Calculations on HfZrTi2N4 (Cm) (uniaxial strain ∥ [010]: +1.5%) with DFT-PBEsol yield a cell parameter a of 10.22 Å, a unit-cell parameter b of 3.145 Å, a c lattice constant of 5.361 Å, a mass density of 8.243 g/cm³, an average nearest-neighbor distance of 2.138 Å and a minimum first-shell coordination distance d_min of N of 2.106 Å.
With DFT-PBE, we obtain for Ni3Cd3AlAs (Pmm2) (at 5 GPa) a density of electronic states g(E) within roughly 0.2 eV on either side of the Fermi level of 0.382 states/eV per atom.
With DFT-PBEsol, we obtain for HfGeO4 (Cmmm) a total (electronic + ionic) dielectric constant of 20.4.
Calculations on AuPd3In4 (P3m1) with vdW-DF-C09 (remark: doubtful: it includes the strain energy of another functional's geometry) yield a formation energy per atom of -0.15 eV atom⁻¹.